DFT results

Formula	Space group	Case	Functional	Remark	Result
low quartz (SiO2)	-	Al-vacancy pair (AlSi–VO), charge 0, spin 1/2, about C1 symmetry, nucleus: O with 1 Si at 1.60 Å and 1 Al at 1.68 Å, 3.35 Å from the atom with the most spin	DD-PBE0 on HSE06 geometries	this charge is never the stable one	¹⁷O Fermi contact term -23.0 MHz; oxygen-17 anisotropic hyperfine constant b, defined by A∥ = a + 2b -4.71 MHz; oxygen-17 quadrupole coupling constant (QCC) -3.82 MHz; Voronoi spin population of the atom 0.031 electrons
the reaction CH* → C* + H* on Al/Sc-terminated Al3Sc(111) precovered with 14.6 N per nm²	-	1.16 nm² cell	harmonic transition-state theory on RPBE//rev-vdW-DF2	the surface itself rearranges; the layer rearranges into a higher form than its reference, and a lower one may exist; the layer rearranges into a lower form than its reference; the layer has a lower arrangement that the search missed; the barrier may be too high, as the path starts above the reactants' lowest state; counts from the reactant's rearranged layer; may include a further rebuilding of the surface	log₁₀(k_−1/s⁻¹), reverse step, per site with θ = 1 for each reacting adsorbate, T = 300 °C -14.4
(100)-(2×1) Si0.5Ge0.5 with one Cl on each dimer atom	-	etch step (*Si)2GeCl2 + HCl(g) → (*Si)GeCl3 + *SiH (HCl breaking the Ge-Si back bond; once the site has reacted with 1 Cl2), four-coordinate germanium site, initial bond distances 2.14 and 2.24 Å to chlorine, 2.37 and 2.46 Å to silicon, 1.22 nm² cell	HSE06-D3(BJ)//r2SCAN+rVV10 with a ωB97M-V cluster correction	r2SCAN+rVV10 missed its lab check on barriers; includes the strain of a crowded layer; one random arrangement of the alloy	barrier height measured from the adsorbed state 1.63 eV; TS energy relative to separated reactants 1.46 eV; energy barrier for the back reaction 2.34 eV; overall activation barrier (maximum energy increase from any state to a subsequent one) 1.63 eV
Si(110) with a monolayer of H (one on each outermost Si atom)	-	etch step (*Si)(*SiH)SiF2 + H2O2(g) → (*Si)SiF2(OH) + *SiH(OH) (H2O2 breaking the Si-Si chain bond; once the site has reacted with 1 HF), 1.25 nm² slab model	HSE06-D3(BJ)//r2SCAN+rVV10	its k-points omit Γ, so the gap may be too wide	calculated pre-reaction bandgap of the thin slab with surface states 2.49 eV; slab HOMO energy vs. vacuum before the reaction step -5.75 eV; energy of the lowest unoccupied state of the initial slab, referenced to vacuum -3.26 eV; calculated HOMO–LUMO gap of the thin slab after the step (including surface states, any gaseous product removed) 2.47 eV; slab HOMO energy vs. vacuum after reaction, with any gas-phase product removed -5.56 eV; lowest unoccupied orbital energy ε_LUMO of the slab relative to E_vac (post-step, any volatile product removed) -3.09 eV
tetragonal (P42/nmc) ZrO2 with Ni on 3.12% of the cation sites and compensating vacancies on 1.56% of the O sites	-	stress-free, one quasi-random Zr31NiO63 cell	r2SCAN+rVV10	not checked against measurements	one third of the trace of the optical dielectric tensor 5.10
bare W(110)	-	C atom (in C10H9ClHf; bonded to H, 2 C and Hf; one of 7 alike) of reacted HfCp2Cl2 (split into C10H9ClHf (on W), H (on W) and Cl (on W)), coverage 0.88 per nm²	RPBE ΔSCF on r2SCAN+rVV10 geometries	its lab check passed, but had no case like this; other products may be lower; a charge-transfer final state, so the main line may lie higher	BE(C 1s) relative to the Fermi edge with single-line experimental calibration 284.99 eV
bare Mo(110) surface	-	reaction HfCpCl3 → C5H4Cl3Hf* + H* (by C-H scission; HfCpCl3 = trichloro(cyclopentadienyl)hafnium), slab cell with a surface area of 1.12 nm²	rev-vdW-DF2//r2SCAN+rVV10	r2SCAN+rVV10 missed its lab check on barriers; a lower path may exist; other bonds change too	TS energy relative to separated reactants -2.48 eV
unsupported 8-cation-layer Hf0.5Zr0.5O2 (110) slab cleaved from the monoclinic P21/c phase	-	alternating Hf/Zr planes, under -3% in-plane biaxial strain, no adsorbates	PBEsol on r2SCAN+rVV10 geometries	not checked against measurements	surface energy per unit area (mean of both faces, relative to the equally strained crystal) 1.60 J/m²; energy with respect to strain-free monoclinic bulk (P21/c) 514.1 meV per cation; parent-crystal energy at the film's strain, referenced to the bulk monoclinic P21/c phase at zero strain 65.5 meV per cation; abs(E_vac(top face) − E_vac(bottom face)) 0.06 eV
gas-phase reaction Al(CH3CH(CH3)O)(CH3)2 → AlH(CH3)2 + CH3C(CH3)O	-	-	transition-state theory on ωB97M-V//PBE0-D3(BJ) with Lindemann falloff	this method missed its lab check on main-group rates; the saddle lies below the separated products	log10 of the rate coefficient in s⁻¹ at 300 °C with N2 as bath gas at 100 Pa 0.6
gas-phase protolysis Pt(MeCp)(CH3)3 + CH3CH(CH3)OH → Pt(CH3CH(CH3)O)(MeCp)(CH3)2 + CH4	-	-	ωB97M-V//ωB97X-D3(BJ)	this method missed its lab check on transition metals' reaction enthalpies	enthalpy change from reactants to products at 298 K 22.6 kJ mol⁻¹; reaction Gibbs energy Δ_rG at 100 °C and 1 bar 46.3 kJ mol⁻¹; reaction Gibbs energy Δ_rG at 200 °C and 1 bar 52.6 kJ mol⁻¹; reaction Gibbs energy Δ_rG at 300 °C and 1 bar 58.9 kJ mol⁻¹; reaction Gibbs energy Δ_rG at 400 °C and 1 bar 65.3 kJ mol⁻¹
anatase TiO2	I41/amd	Ru on Ti's site	HSE06 hybrid DFT	-	maximum stable charge state 4 e
monoclinic ZrO2	P21/c	Rh-on-Zr substitution (RhZr), total magnetization (μB): 2 for q = +1, 1 for q = 0	HISS	such values missed their lab check	vertical emission energy for radiative electron capture at charge state +1 3.90 eV; Franck-Condon photoionization energy for electron release from charge 0 5.81 eV
gas-phase dissociative electron attachment e⁻ + Cu(NHMe) → Cu + NHMe⁻	-	-	CCSD(T)//ωB97X-D3(BJ)	not checked against measurements	thermodynamic threshold energy at 0 K 1.88 eV
gaseous SbH2(NMe2)	-	name: (dimethylamido)dihydridoantimony	PBE0-D3(BJ)//ωB97X-D3(BJ)	not checked against measurements	vertical ionization energy 8.16 eV; adiabatic ionization potential 7.43 eV
gaseous MoCl(PMe3)2⁻	-	triplet, anion of: chlorobis(trimethylphosphine)molybdenum	B2GP-PLYP-D3(BJ)//ωB97X-D3(BJ)	the singlet is spin-contaminated, so the true gap is probably about twice this	S–T gap E_singlet − E_triplet (without ZPVE) 0.19 eV
the aqueous cleavage of the Si-N bond of SiH2(NH2)-NHSiH3 (a cluster model of hydrogen-rich nitride or polysilazane) by F⁻	-	3 further explicit waters, etchant at 1 mol/L, associative path	ωB97M-V/C-PCM//B3LYP-D4	this method missed its lab check; the change with temperature is unreliable; ωB97M-V's Si-N barriers are far below those from measured etch rates	log10 of the Eyring rate constant per bond (s⁻¹) at 80 °C and 1 M etchant 1.3